First-principles data

When interfacial Y occupying the Ni site in the NiSi0.5Ge0.5(10-1)/Si0.5Ge0.5(111) junction (impurity sheet density 1.88×10¹⁴ cm⁻²) is calculated with HSE06 (remark: another sort of site lies lower; a lone dopant may differ; an idealized interface; the same calculation in r2SCAN failed its lab check), the energy relative to the main interface site (as an interstitial, in the interface) is -0.18 eV, the energy relative to the main interface site (in place of Ni, in the second atomic layer of NiSi0.5Ge0.5) is 0.00 eV and the energy relative to the main interface site (in place of Ni, in the interior of NiSi0.5Ge0.5) is 2.12 eV.
When Bi in place of Si at the interface of TiSi(101) on Si(001) (1.69×10¹⁴ per cm²) is calculated with r²SCAN (remark: a nearly equal site gives another shift; an idealized interface; this method failed its lab check), the energy relative to the main interface site (in place of Si, in the interior of TiSi) is 2.11 eV.